Calculated properties

formula	space group	method	result
BaSr3Au4Pb4	C2/m	PBEsol	formation energy per atom -0.57 eV/atom
Fe2Co2Ga	R-3m	HSE03	electronic DOS in a window of about ±0.2 eV centered on the Fermi energy 0.363 states/eV per atom; degree of spin polarisation around E_F -40.68 %; highest spin moment of any atom 3.048 μB